DFT results

[HSE06] Ba1 Ca2 N4 Sr1 Zn2 (Amm2, #38): conduction-band effective mass = 0.35 m_e
[PBEsol] As1 B5 Bi1 P2 Sb1 (P1, #1): conduction-band effective mass = 0.28 m_e